According to mBEEF, a neutral Cd vacancy (site 5 of 5) in Cd5ZnS5Te in P3m1 (36-atom cell) (remark: doubtful) has a total magnetic moment per cell of 0.125 μ_B and a largest single-site spin moment (m$_{max}$) of 0.022 μ_B. At the r2SCAN+rVV10 level, vanadium-site Ta in V$_2$CaO$_5$ in Pmmn (substituted fraction x = 1/8) (remark: doubtful: the moment doesn't fit the electron count, so bands are partly filled on this k-mesh) shows a total magnetic moment per cell of 1.117 μ_B and a largest single-site spin moment (m$_{max}$) of 0.998 μ_B. At the DFT (LDA) level, Sn substituting for Al (site 1 of 5) in Ga3Al5N7P in P3m1 (1 in 15) (remark: doubtful: the moment doesn't fit the electron count, so bands are partly filled on this k-mesh) shows a total magnetic moment per cell of 0.535 μ_B and a largest single-site spin moment (m$_{max}$) of 0.103 μ_B. At the DFT-PBEsol level, Zn-site Ag in ZnSeO$_3$ in Pnma (substituted fraction x = 1/8) shows a total magnetic moment per cell of 1 μ_B and a largest single-site spin moment (m$_{max}$) of 0.406 μ_B. At the DFT-r2SCAN level, P-site Au in wurtzite-derived Mg$_2$PN$_3$ (25% Au doping) shows a total magnetic moment per cell of 2 μ_B and a largest single-site spin moment (m$_{max}$) of 0.469 μ_B. According to r2SCAN+D3(BJ)-ATM, S-site Br (site 2 of 3) in V$_5$S$_8$ in C2/m (substituted fraction x = 1/16) has a total magnetic moment per cell of 19 μ_B and a largest single-site spin moment (m$_{max}$) of 1.954 μ_B. At the BLYP+D3(BJ) level, Cd-site Cu (site 2 of 2) in Cd$_2$B$_2$O$_5$ in P$\bar{1}$ (substituted fraction x = 1/8) shows a total magnetic moment per cell of 1 μ_B and a largest single-site spin moment (m$_{max}$) of 0.602 μ_B. At the rMS-RPBEl level, Se-site Cl (next to 1 Cr, 3 Na and 2 Sc) in CrScNa$_2$Se$_4$ in P2/m (substituted fraction x = 1/16) shows a total magnetic moment per cell of 13 μ_B and a largest single-site spin moment (m$_{max}$) of 3.673 μ_B.